{"compound": "amorphous Ga-Zn oxide (Ga:Zn = 5:1)", "system": "defect-free, quenched sample 8", "method": "HSE06 ΔSCF on r²SCAN geometries", "remark": "such values missed their lab check; a learned potential made the glass", "offset of the mean oxygen 1s minus gallium 2p binding-energy difference from the crystalline beta-Ga2O3 value [eV]": -0.07, "shift in the average binding-energy separation (O 1s minus Zn 2p) with respect to crystalline ZnO [eV]": 0.00}